DFT results

Task: estimate the r2SCAN+rVV10 result for Sn2Ge2SSe3 (Pm) (+1.5% biaxial strain in the (001) plane).
Answer: electron effective mass m* 0.36 m_0

Task: estimate the DFT-PBE result for Zr2TiSiO8 (Cmmm) (-1% uniaxial strain along [100]) (remark: doubtful).
Answer: electron effective mass m* 1.65 m_0

Q: What does DFT-PBE give for ordered SrHf0.5Zr0.5O3 (#38)?
A: The electron effective mass m* is 0.59 m_0.

Q: What does revPBE+D3(BJ) give for wurtzite beryllium selenide?
A: The electron effective mass m* is 0.27 m_0.

Task: estimate the DFT-PBE result for LuAlO3 (P63/mmc).
Answer: electron effective mass m* 0.36 m_0

Task: estimate the r2SCAN+rVV10 result for SnSiO4 (R-3m) (at 2 GPa).
Answer: electron effective mass m* 0.58 m_0

Task: estimate the DFT-PBE result for ordered Sn0.2Si0.8C (#119).
Answer: electron effective mass m* 0.30 m_0

Q: What does DFT-PBE give for K3Cl2I (P-6m2)?
A: The electron effective mass m* is 0.44 m_0.

Task: estimate the DFT-PBE result for TiNiSi (#216).
Answer: electron effective mass m* 0.90 m_0

Q: What does DFT-PBE give for aluminum arsenide (on the lattice of AlP)?
A: The electron effective mass m* is 0.29 m_0.
Measurements on unstrained AlAs (F-43m) find an electron mass of 0.71 m_e (density-of-states, X minimum).

Q: What does optB88-vdW give for HfSnSe4 (#164)?
A: The electron effective mass m* is 0.37 m_0.

Q: What does DFT (LDA) give for ordered CsPbCl0.5Br2.5 (#42)?
A: The electron effective mass m* is 0.21 m_0.

Task: estimate the rVV10 result for KO3Br (R3m) (+3% shear strain between [0001] and [11-20]).
Answer: electron effective mass m* 0.70 m_0

Task: estimate the DFT-PBEsol result for HfGeO4 (Pmn21) (on the lattice of HfTiO4).
Answer: electron effective mass m* 0.66 m_0

Task: estimate the DFT (LDA) result for ordered Sc0.25Ga0.5Al0.25N (#156) (+2.4% biaxial strain in the (0001) plane).
Answer: electron effective mass m* 0.22 m_0

Task: estimate the DFT-PBEsol result for BaPbTi2O6 (#38) (+0.75% biaxial strain in the (001) plane).
Answer: electron effective mass m* 0.77 m_0

Task: estimate the DFT-PBE result for B3N2P (Imm2) (+1.6% uniaxial strain along [100], other dimensions held).
Answer: electron effective mass m* 0.33 m_0

Q: What does DFT-r2SCAN give for Sr2CaHf3O9 (P4/mmm) (at 4.5 GPa)?
A: The electron effective mass m* is 0.48 m_0.

Task: estimate the GLLB-SC result for Al3SbAs2 (#156).
Answer: electron effective mass m* 0.13 m_0

Task: estimate the WC result for PbSbS2Br (#12) (-1% uniaxial strain along [100]).
Answer: electron effective mass m* 0.29 m_0

Task: estimate the GLLB-SC result for ordered Mg0.5Zn0.5S0.5Se0.5 (#25) (-1% uniaxial strain along [001]).
Answer: electron effective mass m* 0.22 m_0

Q: What does DFT-PBEsol give for Ga2AlP2As (#156) (-3.6% biaxial strain in the (0001) plane)?
A: The electron effective mass m* is 0.33 m_0.

Task: estimate the DFT-r2SCAN result for SrSc2TiO6 (#155).
Answer: electron effective mass m* 1.21 m_0

Q: What does rSCAN give for Ge3Br2I4 (#164)?
A: The electron effective mass m* is 0.50 m_0.